[r²SCAN] CoEuLaH₆ [F-43m, no. 216]: density of states at the Fermi level = 0.016 per eV per atom
[r2SCAN+rVV10] Cd2Sn2SbP3 [C2]: Sb 5s-band center vs. VBM (occupied states) = -9.03 eV, per-atom electron population of the occupied Sb(5p) states = 3.9, Sb 5p-band center vs. VBM (occupied states) = -2.17 eV, per-atom electron population of the occupied P(3p) states = 4.1, P 3p-band center vs. VBM (occupied states) = -2.79 eV
[r²SCAN] Zn₃AuCu [Cmcm, no. 63]: volume-specific absorption cross-section σ_abs/V of a small sphere in H₂O (400–700 nm) = 15 μm²/μm³, volume-specific absorption cross-section σ_abs/V of a small sphere in H₂O (700–1350 nm) = 2.2 μm²/μm³
[r²SCAN] GaIn₁₂Mg₆ [R-3, no. 148]: crystal density = 5.76 g/cm^3
[r²SCAN] NiV₃C [P2₁/m, no. 11]: per-atom electron population of the occupied V(3d) states = 3.9, E_F-referenced center of mass of the occupied V 3d partial DOS = -2.18 eV, per-atom electron population of the occupied Ni(3d) states = 8.8, E_F-referenced center of mass of the occupied Ni 3d partial DOS = -2.21 eV, per-atom electron population of the occupied C(2p) states = 3.3, E_F-referenced center of mass of the occupied C 2p partial DOS = -4.64 eV
[r2SCAN+rVV10] Ti₂PTe₂ [R-3m, no. 166]: average imaginary part of the interband relative permittivity (800–2500 nm) = 11
[r²SCAN] Au₄CaAs [F-43m, no. 216]: imaginary dielectric function ε_2 (interband only) at 0.5 eV = 16, imaginary dielectric function ε_2 (interband only) at 0.75 eV = 26, imaginary dielectric function ε_2 (interband only) at 1 eV = 24, imaginary dielectric function ε_2 (interband only) at 1.25 eV = 12, imaginary dielectric function ε_2 (interband only) at 1.5 eV = 10, imaginary dielectric function ε_2 (interband only) at 2 eV = 28
[r²SCAN] TiCuKSe₂S [P2₁/m, no. 11]: magnitude of e²qQ/h at the Cu site = 7.20 MHz, highest nuclear quadrupole resonance frequency of copper = 3.64 MHz, principal component of the electric field gradient at the titanium site = -2.55 ×10²¹ V/m², electric field gradient asymmetry η at the titanium nucleus = 0.40, magnitude of e²qQ/h at the Ti site = 15.2 MHz, highest nuclear quadrupole resonance frequency of titanium = 3.21 MHz
[r2SCAN+rVV10] C₉H₁₃N₄NdO₉ [P-1, no. 2]: electron effective mass m_n* (density of states) = 9.7 m₀, electron effective density of states (Nc) at 300 K = 7.6e+20 cm⁻³, CB1–CB2 separation = 0.21 eV, effective mass of a hole (m*_h) = 4.2 m₀, m_dh* = 7.3 m₀, valence-band effective DOS at 300 K = 5e+20 cm⁻³
[r²SCAN] PdIr₃Sc₄ [P4/mmm, no. 123]: volume-specific absorption cross-section σ_abs/V of a small sphere in H₂O (400–700 nm) = 23 μm²/μm³, volume-specific absorption cross-section σ_abs/V of a small sphere in H₂O (700–1350 nm) = 4.8 μm²/μm³
[r2SCAN+rVV10] LiAcCl4 [I41/a]: energy offset between the first and second valence bands = 0.00 eV
[HSE06] NaNi2RuO6 [R3]: magnitude of the largest Ni magnetic moment within atomic spheres = 1.62 μB, magnitude of the largest Ru magnetic moment within atomic spheres = 1.58 μB, magnitude of the largest O magnetic moment within atomic spheres = 0.12 μB
[r2SCAN+rVV10] SnAg₂YCl₈ [P2/m, no. 10]: N(E_F) including spin-orbit coupling = 0.27 per eV per atom
[r²SCAN] In₃AgCa₂ [Pmm2, no. 25]: reflectance at 450 nm = 54 %, reflectance at 550 nm = 59 %, reflectance at 633 nm = 65 %, reflectance at 650 nm = 67 %
[r2SCAN+U] CaVF6 [P-1]: modulus of rigidity = 14.6 GPa, E-modulus = 27.7 GPa, Poisson ratio = -0.05, crystal density = 2.83 g/cm^3, modulus of hydrostatic compression = 5.1 GPa, universal anisotropy index A^U = 8.2
[r2SCAN+rVV10] C₁₄H₈MnN₈ [C2/c, no. 15]: band-gap shift per unit pressure = -102 meV/GPa, calculated volumetric deformation potential of the energy gap = 1.22 eV, calculated slope of the minimum direct gap vs. ln(V/V_0) = 1.20 eV, volume dependence of the magnetic moment, ∂ln m/∂ln V = -0.02, modulus of hydrostatic compression = 12.0 GPa